DFT results

With optB88-vdW//rev-vdW-DF2, we obtain for amidinate ligand loss from adsorbed Al(iPr-amd)Cl2 to give AlCl2* and iPr-amd* on the mixed Al–Ni termination of NiAl(110) (iPr-amd: N,N'-diisopropylacetamidinate) (remark: the same calculation in rev-vdW-DF2 missed its lab check) a forward activation barrier from the adsorbed reactant of 0.47 eV and a TS energy vs. gas-phase reactant of -0.87 eV.
Calculations on an F atom (bonded to C; F-C 1.35 Å; one of 2 alike) of intact adsorbed hexafluorobutadiene on bare Cu(111) (coverage 1.14 per nm²) with r²SCAN+rVV10 yield a height above the topmost non-hydrogen atom of the adsorbate-free surface of 2.4 Å.
Calculations on the reaction Ru(EtCp)2 → C14H17Ru* + H* (by C-H scission, on the surface's metal atoms; Ru(EtCp)2 = bis(ethylcyclopentadienyl)ruthenium) at a full inhibitor layer of butyltrihydroxysilane (bound by Si(nBu)(OH)3 → SiC4H11O3* + ½ H2; 5.6 per nm²) on bare TiN(100) (1.78 nm² cell, gas at 10 Pa) with transition-state theory on optB88-vdW//r²SCAN+rVV10 (remark: not checked against measurements; a surface atom is drawn up, over an unknown barrier; from a constrained structure, not a true saddle; its electronic state is in doubt; with estimated vibrations) yield a log10 of the forward rate constant from the adsorbed state (s⁻¹) at 250 °C of -70.6.
Calculations on wurtzite AlN with B on 4.17% of the cation sites (stress-free, one quasi-random Al46B2N48 cell, uniform polarization reversal through the layered hexagonal structure) with r²SCAN yield a ½ΔP on switching, c-axis component of 136.9 μC cm⁻².
Calculations on the etch step (*N)3Si(NH2) + HF(g) → (*N)3SiF + NH3(g) (HF replacing NH2) on β-Si3N4(10-10) surface with 4.5 NH2 groups and 4.5 NH groups per nm² (1.32 nm² cell) with HSE06-D3(BJ)//r²SCAN+rVV10 with a ωB97M-V cluster correction (remark: r2SCAN+rVV10 missed its lab check on barriers; a higher saddle may lie on the way; the saddle covers only a later part of the step) yield an activation energy Ea with respect to the adsorbed reactant state of 1.02 eV and a barrier height relative to the separated reactants of 0.26 eV.
With PBE0-D3(BJ)//ωB97M-V, we obtain for the gas-phase reaction Si(CH3)3(OC(CF3)(CHC(CF3)(O))) → Hhfac + Si(CH2)(CH3)2 (Hhfac: hexafluoroacetylacetone (enol)) (remark: the same calculation in ωB97M-V missed its lab check on main-group barriers; the saddle lies below the separated products) a ΔH‡(298 K), single step of 280.1 kJ mol⁻¹.
Calculations on HfO2 (Pca2₁) (clamped to the polar phase's (111) plane at -2% biaxial strain, in its own lowest orientation) with r²SCAN+rVV10 (remark: not checked against measurements) yield a smallest pseudocubic lattice constant of 4.982 Å, an intermediate pseudocubic lattice constant of 5.011 Å and a longest edge of the pseudocubic cell of 5.183 Å.
Calculations on gaseous VO(OH)2 (name: dihydroxooxovanadium) with ωB97M-V//ωB97X-D3(BJ) (remark: not checked against measurements) yield an adiabatic ionisation energy of 8.98 eV, a vertical EA of 0.92 eV, an electron affinity (adiabatic) of 1.36 eV and a vertical electron detachment energy of the anion of 1.97 eV.